B2 PdZr [Pm-3m], compare: structure | BEEF-vdW against the same structure | energy in BEEF-vdW above the lower structure in its try's report: 48 meV per atom